second transition state in the aqueous cleavage of the Si-C bond of SiF3-CH2Cl (a cluster model of a low-k film, as made or after a plasma) by water, 3 further explicit waters, in pure water, associative path; at this point: H transfer
functional: ωB97M-V/SMD//B3LYP-D4
Wiberg index of the scissile Si–C bond to the leaving group: 0.72
intrinsic atomic orbital partial charge on the central silicon atom: 1.93 e
net atomic charge of the leaving C from IAO population analysis: -0.70 e